r2SCAN shifted to the HSE06 gap gives SrAg2PuF8 (Pmmm) a refractive index na at 589 nm of 1.67, an index of refraction for b-polarized light (589 nm) of 1.73 and a refractive index nc at 589 nm of 1.71.

DFT-r2SCAN gives Ir1 Pt3 Sb4 Sr2 (P-4m2, tetragonal) a 400–700 nm absorption cross section per volume of a sphere in water in the small-particle limit of 24 μm²/μm³ and a 700–1350 nm absorption cross section per volume of a sphere in water in the small-particle limit of 6.5 μm²/μm³.